Computed values

r2SCAN+D3(BJ) predicts that a 2D slab of Zr₃TaTe₈ (No. 166) (1-layer-thick film) (remark: doubtful) has a density of states within about 0.2 eV of the Fermi level of 0.363 states/eV per atom.

rVV10 predicts that a HgBi₂(101̄0) slab (No. 164) (15.6 Å thick) has a density of states within about 0.2 eV of the Fermi level of 0.478 states/eV per atom.

r2SCAN meta-GGA gives a chromium aluminum carbide(112̄0) slab (No. 166) (4.2 Å thick) a density of states within about 0.2 eV of the Fermi level of 0.553 states/eV per atom, a spin polarisation near the Fermi level of 34.48 % and a largest spin moment on one atom of 2.657 μB.

r2SCAN+SOC predicts that an Y₂ZrN₃(101̄0) slab (No. 164) (5.8 Å thick) has a density of states within about 0.2 eV of the Fermi level of 0.319 states/eV per atom.

HSE12s gives an Y₃Cu₂Zn₄(001) slab (No. 12) (15.1 Å thick) a density of states within about 0.2 eV of the Fermi level of 0.704 states/eV per atom.

r2SCAN meta-GGA gives a La₃Zn₂Sn₂(100) slab (No. 71) (8.9 Å thick) a density of states within about 0.2 eV of the Fermi level of 1.042 states/eV per atom.

DFT (PBEsol) gives a La₃Pt₂Si₄(110) slab (No. 12) (7.8 Å thick) a density of states within about 0.2 eV of the Fermi level of 0.675 states/eV per atom.

HSE06 hybrid DFT predicts that the (110) surface of ScHfIrPd (F-43m) (9.2 Å film) (remark: doubtful) has a density of states within about 0.2 eV of the Fermi level of 0.448 states/eV per atom.